- RbMg4Sb3 (P4/mmm), +1% uniaxial strain along [001]: PBE0 E_strain 0.379 meV per atom, longitudinal stress in uniaxial tension (+) or compression (−) 0.310 GPa
- Sr4PSbICl (P1): DFT (PBEsol) hole conductivity effective mass (directional harmonic mean) 0.481 m_0, energy relative to the P2/m ordering 4.102 meV per atom